{"compound": "CHNH(a) → HCN(a) + H(a) on the Al-terminated (10-11) face of Ni2Al3", "method": "rev-vdW-DF2", "remark": "not checked against measurements", "ΔE_r (each adsorbed species calculated separately) [eV]": 0.19}
{"compound": "interstitial H near the SiO2/GaN interfaces on both polar faces", "system": "1.2 Å into the GaN from interface 1, the Ga face, (0001), of GaN against SiO2, bonded to 1 N at charge +1, bonded to 1 Ga at charge -1", "method": "HSE06", "remark": "one site in one model; shallow levels aren't counted; its depth differs with its charge", "most stable defect charge state with the Fermi energy at the valence-band maximum of GaN [e]": 1, "stable charge state for the Fermi level at the GaN conduction band minimum [e]": -1}
{"compound": "HfZrO4", "space_group": "Pc", "system": "C on O's site next to a vacancy of O, polar orthorhombic phase, Hf and Zr in alternate (001) planes, charge +2, at a 3-fold site of O, C1 symmetry", "method": "HSE06 at r2SCAN's lattice", "length of the defect's C-O bond [angstrom]": 1.541}
{"compound": "the reactant complex of the gas-phase abstraction Ta((CH3)3CN)(N(CH3)2)3 + OH → Ta(CH3C(CH2)(CH3)N)(N(CH3)2)3 + H2O", "system": "doublet", "method": "ωB97M-V//ωB97X-D3(BJ)", "remark": "not checked against measurements", "ΔH_298 with respect to the isolated reactants [kJ/mol]": -209.0}
{"compound": "reaction 9 Cu(P(CH3)3)(acac)(g) + 13 Al(C2H5)3(g) → Cu9Al4(s) + 9 Al(C2H5)2(acac)(g) + 9 P(CH3)3(g) + 21 C2H4(g) + 21/2 H2(g)", "system": "acac: acetylacetonate", "method": "optB88-vdW//rev-vdW-DF2", "remark": "this method missed its lab check, putting depositions too far uphill", "E_elec(products) − E_elec(reactants) [eV]": -5.40, "free energy change of the reaction at 200 °C, 1 bar of each gas [eV]": -23.94, "free energy change of the reaction at 300 °C, 1 bar of each gas [eV]": -27.15, "free energy change of the reaction at 400 °C, 1 bar of each gas [eV]": -30.32}
{"compound": "amorphous In-Ga-O with In:Ga = 1:5", "system": "Ga atom (bonded to 5 O; 3.48 Å from the defect) at an O vacancy (charge 0; the missing O was bonded to 1 In and 2 Ga; nearest metals Ga at 1.6 Å, Ga at 2.1 Å, In at 2.2 Å, Ga at 3.0 Å and Ga at 3.3 Å)", "method": "r2SCAN", "remark": "not checked against measurements; a learned potential made the glass; with the core hole its sign may differ", "ΔE_B(Ga 1s, initial state) with respect to the pristine-film Ga average [eV]": 0.21, "Ga 1s BE shift (initial state only, same atom, defective minus pristine) [eV]": 0.00}
{"compound": "clean β-Si3N4(0001) surface", "system": "surface N atom (bonded to 2 Si, and to C of the adsorbate; 0.3 Å below the adsorbate-free surface's top heavy atom; one of 2 alike) beside intact adsorbed Mo(CO)6, coverage 0.67 per nm²", "method": "r2SCAN ΔSCF on r2SCAN+rVV10 geometries", "remark": "its lab check passed, but had no case like this; the surface is metastable, as it has a lower form; at best metastable, as a reacted form is lower", "N 1s BE (vs. E_vac of the adsorbate-free surface, one-point calibration to experiment) [eV]": 403.94, "N 1s CLS relative to the substrate component [eV]": 1.30, "initial-state part of BE(N 1s) − BE(substrate N 1s) [eV]": 1.29, "final-state component of the N 1s CLS (referenced to the substrate line) [eV]": 0.01}
{"compound": "bare Pt(111) surface", "system": "N atom (in H3N2; bonded to H and N, and to 2 Pt of the surface) of the adsorbed product of the step N2H4 → NHNH2* + H* (N2H4 dissociates at a bond to H), coverage 0.94 per nm²", "method": "PBEsol ΔSCF on r2SCAN+rVV10 geometries", "remark": "the program warned about the relaxation's electronic state; the product may have lower forms", "E_B(N 1s) (E_F = 0, calibrated to one experimental line) [eV]": 399.68}
{"compound": "zinc blende ZnO doped with La on 4.17% of cation sites, charge-compensated by cation vacancies on 2.08% of cation sites", "system": "stress-free, one quasi-random Zn45La2O48 cell", "method": "r2SCAN+rVV10", "volume per cation [Å3]": 23.68}
{"compound": "a 5-atom Pt cluster on Rh(111)", "system": "lowest form found, unreacted with the surface", "method": "RPBE", "remark": "the same calculation in r2SCAN+rVV10 missed its lab check; a larger cell may hold a lower, longer shape", "island binding energy per atom with respect to well-separated adatoms (> 0 if bound) [eV]": 0.40, "ΔE for detaching one adatom to infinite separation on the surface [eV]": 0.69, "ΔE per atom relative to bulk metal [eV]": 0.38, "per-atom atomization energy of the supported cluster, to free atoms and the bare surface [eV]": 4.45, "fragmentation energy into adsorbed clusters of 3 and 2 atoms [eV]": 0.69}
{"compound": "clean Ge(001)-2×1", "system": "reaction H2O(g) → OH* + H* (dissociative adsorption; OH goes to the Sn atom and H to the Ge atom) at neighbouring atoms of two dimers in one row (bare Ge and bare Sn), 2.56 nm² cell", "method": "HSE06-D3(BJ)//r2SCAN+rVV10", "remark": "not checked against measurements", "reactant adsorption energy (negative if bound) [eV]": -0.60, "reaction energy with the separated reactants as the zero of energy, to the product [eV]": -0.55}
{"compound": "Mo", "space_group": "No. 229", "system": "periodically ordered alloy containing 1 Ir_Mo per 16 Mo lattice sites, neutral Mo15Ir cell of symmetry Pm-3m, in tension along [100], other stresses relaxed", "method": "RPBE", "remark": "not checked against measurements; earlier instabilities weren't tested", "ideal tensile strength (first maximum of the true stress) [GPa]": 21.4, "engineering tensile strain at peak stress [%]": 11.2, "relative change in ideal tensile strength (ITS) compared with the undoped material [%]": -22.0}
{"compound": "gas-phase reaction Ru(C2H5)Cp(CO)2 + SiH3OH → Ru(OSiH3)Cp(CO)2 + C2H6", "system": "second reactant: a molecular model of a lone silanol, in its smallest model; surface modeled: silica", "method": "ωB97X-D3(BJ)", "TS entropy at 298 K and 1 bar relative to separated reactants (singlet pathway, step 1 of 2) [J/(mol K)]": -167.8, "zero-point part of the activation enthalpy with respect to the separated reactants in step 1 of the 2-step singlet mechanism [kJ/mol]": -7.0}
{"compound": "amorphous Ga-Zn-O with Ga:Zn = 1:1", "system": "Zn atom (bonded to 4 O; 3.22 Å from the defect) at an O vacancy with one H 3.9 Å away (charge -1; as H on metal; the missing O was bonded to 3 Ga; the metals nearest to the vacant site are Ga at 1.3 Å, Ga at 1.5 Å, Zn at 1.8 Å, Zn at 3.2 Å and Zn at 3.3 Å)", "method": "LAK on r2SCAN geometries", "remark": "such values missed their lab check; a learned potential made the glass; metals trap two of the electrons", "⁶⁷Zn quadrupolar coupling constant C_Q [MHz]": -13.2}
{"compound": "Ru(0001), with a quarter layer of O in hcp hollows (2×2)", "system": "surface Ru atom (bonded to H and 9 Ru; 1.2 Å below the adsorbate-free surface's top heavy atom) beside reacted ZnEt2 (split into C2H5Zn (on Ru) and C2H5 (on Ru)), coverage 0.57 per nm²", "method": "r2SCAN ΔSCF on r2SCAN+rVV10 geometries", "remark": "its lab check passed, but had no case like this; other products may be lower", "E_B(Ru 3d5/2) (E_F = 0, calibrated to one experimental line) [eV]": 279.53, "Ru 3d5/2 CLS relative to the substrate component [eV]": -0.47, "initial-state part of BE(Ru 3d5/2) − BE(substrate Ru 3d5/2) [eV]": -0.42, "final-state component of the Ru 3d5/2 CLS (referenced to the substrate line) [eV]": -0.05}
{"compound": "Zn2SnO4 (P4122) with Hf on 12.5% of the Sn sites (1.5×10²¹ cm⁻³)", "system": "periodic array of neutral dopants, at the undoped r2SCAN lattice, site symmetry 2", "method": "r2SCAN", "remark": "not checked against measurements", "average distance from Hf to its nearest neighbors [angstrom]": 2.084, "smallest interatomic separation between Hf and its nearest neighbors (NN) [angstrom]": 2.009, "longest bond distance from Hf to its first coordination shell [angstrom]": 2.161, "off-site displacement of the hafnium atom [angstrom]": 0.07, "average nearest-neighbor distance of the replaced atom in the undoped crystal [angstrom]": 2.076}